Formula & Symmetry & System & Method & Result \\
\hline
PtNi3Ge4 & No. 65 & pressurized to 4 GPa & GGA-PBE & density of states within about 0.2 eV of the Fermi level 0.469 states/eV per atom \\
NbC & No. 225 & using the VC cell parameters & GGA-PBE & density of states within about 0.2 eV of the Fermi level 0.291 states/eV per atom; mean Fermi velocity 9.510 10⁵ m/s \\